Calculated properties

When V$_{6}$GePb [#200] (at a pressure of 6 GPa) is calculated with r2SCAN+rVV10, the theoretical E$_{g}$ is 0.00 eV. We ran r2SCAN on Co4Pt3Mn2 [C2/m] (-3.6% biaxial strain in the (001) plane) (remark: doubtful) and found that its V/N is 13.2 A^3/atom. When CoAg3Au2Sn8 [Pm] is calculated with GAM (remark: doubtful: it includes the strain energy of another functional's geometry), the formation energy is 0.16 eV per atom. We ran PBEsol on GaKC$_{2}$O$_{6}$ [#148] and found that its V/N is 11.9 A^3/atom. When PbTiGe2O7 [C2] is calculated with BEEF-vdW, the orientationally averaged effective hole mass (harmonic average) is 1.774 m0. When Co8Ru [I4/mmm] is calculated with HSE06, the mean density of states in a window of roughly ±0.2 eV centred on E$_{F}$ is 0.383 states/eV per atom, the spin polarization ratio near the Fermi energy is -43.11 % and the maximum site-projected spin moment is 2.120 μB. When matlockite-type BaFCl [P4/nmm] is calculated with HSEsol, the theoretical E$_{g}$ is 6.67 eV. We ran PBEsol on scandium orthotantalate [#65] and found that its orientationally averaged effective hole mass (harmonic average) is 2.111 m0, its Hill shear modulus is 95.25 GPa, its aggregate Young's modulus Y (VRH) is 247.1 GPa, its Voigt-Reuss-Hill Poisson ratio ν$_{VRH}$ is 0.297 and its longitudinal wave velocity of the polycrystalline aggregate is 6.978 km/s.